DFT results

a Ba₈Ge₈H₃(102) slab in Pm was studied in r²SCAN+rVV10, where its surface energy equals 0.66 J/m2.
Within DFT-r2SCAN, a Pt₅AgP(001) slab in P4/mmm is found to have a surface energy of 1.21 J/m2.
a SrIr₃B(100) slab in Pm3̄m was studied in r²SCAN+rVV10, where its surface energy equals 1.90 J/m2.
a Mg₃Au(112̄2) slab in P6₃/mmc was studied in DFT-r2SCAN, where its surface energy equals 1.05 J/m2.
an Y₂NiPt(111) slab in Fm3̄m (nonmagnetic calculation) was studied in DFT-r2SCAN, where its surface energy equals 1.23 J/m2.
Within DFT-r2SCAN, the (001) surface of Y2Sc2Ru3H2 in I4/mmm is found to have a surface energy of 0.62 J/m2.
Within r²SCAN+rVV10, the (100) surface of AgAlGeSe4 in I-4 is found to have a surface energy of 0.59 J/m2.
Within DFT-r2SCAN, the (101) surface of YPd2Si in Pnma is found to have a surface energy of 1.43 J/m2.
Within DFT-r2SCAN, a MgWN₂(0001) slab in P6₃/mmc (same facet, different termination) (remark: may be polar) is found to have a surface energy of 3.72 J/m2.
a Li₃Te₂(201) slab in P4/nmm was studied in DFT-r2SCAN, where its surface energy equals 0.18 J/m2.
Within r²SCAN+rVV10, a ThRuSi₃(110) slab in I4mm is found to have a surface energy of 1.81 J/m2.
Within r²SCAN+rVV10, a CsBeBN₂(001) slab in Fmmm (same facet, different termination) (remark: may be polar) is found to have a surface energy of 1.21 J/m2.
Within r²SCAN+rVV10, a dicesium sulfide(331) slab in Fm3̄m is found to have a surface energy of 0.26 J/m2.
Within r²SCAN+rVV10, the (100) surface of SrAl2Te4 in I422 is found to have a surface energy of 0.30 J/m2.
a KTa₃SnSb₄(0001) slab in P6/mmm (same facet, different termination) was studied in r²SCAN+rVV10, where its surface energy equals 0.24 J/m2.
Within DFT-r2SCAN, a NaAuSn(011) slab in Pnma is found to have a surface energy of 0.58 J/m2.
a Heusler YbPd₂Pb(111) slab was studied in r²SCAN+rVV10, where its surface energy equals 1.41 J/m2.
a LaTa₃B₂(213̄0) slab in P6/mmm was studied in r²SCAN+rVV10, where its surface energy equals 2.40 J/m2.
Within DFT-r2SCAN, a molybdenum monophosphide(101̄0) slab in P6̄m2 is found to have a surface energy of 2.29 J/m2.
Within r²SCAN+rVV10, a La₂RhIr(111) slab in Fm3̄m (same facet, different termination) is found to have a surface energy of 1.07 J/m2.
Within DFT-r2SCAN, a Heusler Au₂CuAl(111) slab is found to have a surface energy of 1.23 J/m2.
The (114) surface of YNi2B2C in I4/mmm (no spin) was studied in DFT-r2SCAN, where its surface energy equals 1.99 J/m2.
a Ba₂Pb₂Ti₃O₁₀(100) slab in Fmm2 was studied in r²SCAN+rVV10, where its surface energy equals 0.38 J/m2.
a CaBeSi(101̄2) slab in P6₃/mmc was studied in DFT-r2SCAN, where its surface energy equals 1.18 J/m2.
The (10-10) surface of TiW2Os3N2 in P-3m1 was studied in DFT-r2SCAN, where its surface energy equals 2.83 J/m2.
Within DFT-r2SCAN, a CsYAu₄(0001) slab in P6/mmm (same facet, different termination) is found to have a surface energy of 0.47 J/m2.
Within DFT-r2SCAN, the (0001) surface of CuS in P63mc is found to have a surface energy of 0.57 J/m2.
a La₂ThTe₃(110) slab in I4/mmm was studied in r²SCAN+rVV10, where its surface energy equals 0.58 J/m2.
The (011) surface of CaAuSi in Imm2 was studied in DFT-r2SCAN, where its surface energy equals 0.80 J/m2.
a LaCuC(001) slab in P4₂/mmc (same facet, different termination) was studied in DFT-r2SCAN, where its surface energy equals 1.74 J/m2.
The (221) surface of CaSn3 in Pm-3m was studied in r²SCAN+rVV10, where its surface energy equals 0.69 J/m2.
Within DFT-r2SCAN, a 2H-metallic silver(101̄1) slab is found to have a surface energy of 0.97 J/m2. In experiments on Ag (Fm-3m), the mean surface energy is 1.14 J/m² (crystal-vapor).